{"compound": "In4GaAs4Sb", "space_group": "Cm, #8", "system": "neutral Ga antisite on the In site (Ga_In) (site 1 of 4), 30-site supercell, all Δμ = 0 relative to the elemental phases", "method": "MACE-MPA-0 (machine-learned potential)", "defect formation enthalpy ΔHf [eV]": -0.06}
{"compound": "CuPt-ordered InGaSb2", "system": "neutral Sb antisite on the Ga site (Sb_Ga), 28-site supercell, all Δμ = 0 relative to the elemental phases", "method": "PET-MAD-S 1.6 (machine-learned potential)", "defect formation enthalpy ΔHf [eV]": 1.45}
{"compound": "Mg3Sb2", "space_group": "P-3m1, #164", "system": "neutral Mg vacancy defect (Vac_Mg) (6-fold site), 45-atom supercell, Mg-rich conditions", "method": "r2SCAN+D3(BJ)", "defect formation enthalpy ΔHf [eV]": 2.23}
{"compound": "Ge3Si3N8", "space_group": "C2", "system": "neutral Ge vacancy (site 2 of 2), 28-atom cell, from the pure elements", "method": "WC", "remark": "doubtful: it includes the strain energy of another functional's geometry", "defect formation enthalpy ΔHf [eV]": 7.96}
{"compound": "marcasite-type RuP2", "space_group": "Pnnm", "system": "neutral P interstitial, 24-atom cell, Ru-rich", "method": "DFT (PBE)", "defect formation enthalpy ΔHf [eV]": 5.64}
{"compound": "GaAlO3", "space_group": "R32, #155", "system": "neutral O vacancy defect (Vac_O) (site 1 of 2), 40-site supercell, all Δμ = 0 relative to the elemental phases", "method": "MACE-MPA-0 (machine-learned potential)", "defect formation enthalpy ΔHf [eV]": 6.72}
{"compound": "Sc4InN5", "space_group": "R-3m", "system": "neutral N vacancy (site 1 of 3), 30-atom cell, from the pure elements", "method": "PW91", "remark": "doubtful: it includes the strain energy of another functional's geometry", "defect formation enthalpy ΔHf [eV]": 3.48}
{"compound": "Ta2WMoP4", "space_group": "Amm2, #38", "system": "neutral C interstitial (C_i), 24-site supercell, all Δμ = 0 relative to the elemental phases", "method": "r2SCAN+D3(BJ)-ATM", "remark": "doubtful: it includes the strain energy of another functional's geometry", "defect formation enthalpy ΔHf [eV]": 3.50}
{"compound": "Rb2Li2SeS", "space_group": "P2_1/m, #11", "system": "neutral S vacancy defect (Vac_S), 24-site supercell, all Δμ = 0 relative to the elemental phases", "method": "DFT (r2SCAN)", "defect formation enthalpy ΔHf [eV]": 5.13}
{"compound": "ScBAs2", "space_group": "Cm, #8", "system": "neutral As vacancy defect (Vac_As) (site 3 of 6), 36-site supercell, all Δμ = 0 relative to the elemental phases", "method": "MACE-MPA-0 (machine-learned potential)", "defect formation enthalpy ΔHf [eV]": 2.08}
{"compound": "HfSiC2", "space_group": "R3m", "system": "neutral F interstitial, 28-atom cell, from the pure elements", "method": "DFT (PBE)", "remark": "doubtful: it includes the strain energy of another functional's geometry", "defect formation enthalpy ΔHf [eV]": -1.06}
{"compound": "Pd2BiSb", "space_group": "P-6m2, #187", "system": "neutral Sb vacancy defect (Vac_Sb), 32-site supercell, all Δμ = 0 relative to the elemental phases", "method": "DFT (PBE)", "defect formation enthalpy ΔHf [eV]": 1.64}
{"compound": "Hf2ZrSnO8", "space_group": "Pmmm", "system": "neutral O vacancy (next to 3 Hf), 24-atom cell, from the pure elements", "method": "MACE-MPA-0+D3(BJ) (machine-learned potential)", "defect formation enthalpy ΔHf [eV]": 6.06}
{"compound": "Zr2WMoS8", "space_group": "P3m1, #156", "system": "neutral S vacancy defect (Vac_S) (site 6 of 8), 36-site supercell, all Δμ = 0 relative to the elemental phases", "method": "PBE+D3(BJ)", "defect formation enthalpy ΔHf [eV]": 2.74}
{"compound": "4H-Ge", "space_group": "P63/mmc", "system": "neutral Ge vacancy (site 1 of 2), under -3% of biaxial strain in the (0001) plane, 32-atom cell, from the pure elements", "method": "DFT (r2SCAN)", "remark": "doubtful: it includes the strain energy of another functional's geometry", "defect formation enthalpy ΔHf [eV]": 2.79}
{"compound": "SnSi3", "space_group": "R3m, #160", "system": "neutral Si antisite on the Sn site (Si_Sn), 28-atom supercell, Si-rich conditions", "method": "rSCAN", "remark": "doubtful: it includes the strain energy of another functional's geometry", "defect formation enthalpy ΔHf [eV]": 0.24}
{"compound": "GeSi3C3Sn", "space_group": "P3m1, #156", "system": "neutral Sn antisite on the Ge site (Sn_Ge), 32-site supercell, all Δμ = 0 relative to the elemental phases", "method": "PET-OMAD-S (machine-learned potential)", "defect formation enthalpy ΔHf [eV]": 0.65}
{"compound": "orthorhombic SiSe2", "system": "neutral interstitial Se (Se_i), in-plane strain: +1.5% biaxial, plane: (100), cell size: 36 atoms, μ_Se at the Se-rich limit", "method": "MACE-MPA-0+D3(BJ) (machine-learned potential)", "defect formation enthalpy ΔHf [eV]": 0.55}
{"compound": "In4AlP5", "space_group": "Cm, #8", "system": "neutral P vacancy defect (Vac_P) (site 3 of 5), 30-site supercell, all Δμ = 0 relative to the elemental phases", "method": "SevenNet-l3i5 (machine-learned potential)", "defect formation enthalpy ΔHf [eV]": 1.96}
{"compound": "In3Ga3PAs5", "space_group": "R3", "system": "neutral P-on-In antisite (site 2 of 3), 24-atom cell, from the pure elements", "method": "PET-MAD-S 1.6 (machine-learned potential)", "defect formation enthalpy ΔHf [eV]": 1.88}
{"compound": "ScInAlAs3", "space_group": "P3m1, #156", "system": "neutral Al antisite on the As site (Al_As) (next to 3 In and 3 Sc), 24-site supercell, all Δμ = 0 relative to the elemental phases", "method": "PW91", "remark": "doubtful: it includes the strain energy of another functional's geometry", "defect formation enthalpy ΔHf [eV]": 2.06}
{"compound": "In6P3As2Sb", "space_group": "P1, #1", "system": "neutral interstitial In (In_i), 24-site supercell, all Δμ = 0 relative to the elemental phases", "method": "revTPSS", "remark": "doubtful: it includes the strain energy of another functional's geometry", "defect formation enthalpy ΔHf [eV]": 2.54}
{"compound": "Ti5SiN8", "space_group": "I-4, #82", "system": "neutral Ti vacancy defect (Vac_Ti) (site 1 of 2), 28-site supercell, all Δμ = 0 relative to the elemental phases", "method": "PET-OMat-S (machine-learned potential)", "defect formation enthalpy ΔHf [eV]": 10.50}
{"compound": "GaAlAsSb", "space_group": "R3m", "system": "neutral Al vacancy, 28-atom cell, from the pure elements", "method": "DFT (PBE)", "defect formation enthalpy ΔHf [eV]": 2.80}
{"compound": "MgTa2O6", "space_group": "Pmn2_1, #31", "system": "neutral interstitial Mg (Mg_i), 36-site supercell, all Δμ = 0 relative to the elemental phases", "method": "DFT (PBEsol)", "defect formation enthalpy ΔHf [eV]": -0.61}
{"compound": "Ga2NAs", "space_group": "P3m1", "system": "neutral As vacancy, 36-atom cell, from the pure elements", "method": "DFT (PBE)", "defect formation enthalpy ΔHf [eV]": 0.36}
{"compound": "In3Ga5As8", "space_group": "Amm2, #38", "system": "neutral Ga vacancy defect (Vac_Ga) (site 1 of 3), 32-site supercell, all Δμ = 0 relative to the elemental phases", "method": "WC", "remark": "doubtful: it includes the strain energy of another functional's geometry", "defect formation enthalpy ΔHf [eV]": 2.54}
{"compound": "cubic LuH2", "system": "neutral Lu vacancy defect (Vac_Lu), 24-atom supercell, H-rich conditions", "method": "DFT (r2SCAN)", "defect formation enthalpy ΔHf [eV]": 1.10}
{"compound": "ScInCS", "space_group": "P3m1, #156", "system": "neutral In vacancy defect (Vac_In), 36-site supercell, all Δμ = 0 relative to the elemental phases", "method": "DFT (r2SCAN)", "remark": "doubtful: it includes the strain energy of another functional's geometry", "defect formation enthalpy ΔHf [eV]": 4.35}
{"compound": "O3-NaScO2", "space_group": "R-3m", "system": "neutral Na vacancy, 28-atom cell, from the pure elements", "method": "DFT (PBE)", "defect formation enthalpy ΔHf [eV]": 3.79}
{"compound": "Ti3GeO8", "space_group": "P2/m, #10", "system": "neutral Ti vacancy defect (Vac_Ti) (site 2 of 2), 48-site supercell, all Δμ = 0 relative to the elemental phases", "method": "MACE-MPA-0+D3(BJ) (machine-learned potential)", "defect formation enthalpy ΔHf [eV]": 13.74}
{"compound": "Hg3Zn3Se3Te2S", "space_group": "P31m", "system": "neutral Hg interstitial, 36-atom cell, from the pure elements", "method": "r2SCAN+SOC", "remark": "doubtful: it includes the strain energy of another functional's geometry", "defect formation enthalpy ΔHf [eV]": 1.76}